Computed values

With HISS, we obtain for interstitial H near the interface of HfO2/SiO2 on Si(110) (0.6 Å into the Si from interface 1, the upper (110) face of Si against SiO2, bonded to 1 Si at charge +1, bonded to 1 Si at charge -1) (remark: one site in one model; its depth differs with its charge; the same calculation in HSE06 missed its lab check) a Fermi energy relative to the Si VBM at which charge states +1 and -1 are equally stable of 1.21 eV.

Calculations on P on Si's site near the interface of SiO2 on Si(001) (model 3) (1.5 Å into the amorphous SiO2 from interface 2, at a site bonded to 4 O) with r2SCAN meta-GGA (remark: one site in one model; one charge is only metastable; includes a wider rearrangement of the stack; the same calculation in HSE06 missed its lab check) yield a Fermi energy relative to the Si VBM at which charge states +1 and 0 are equally stable of 1.12 eV.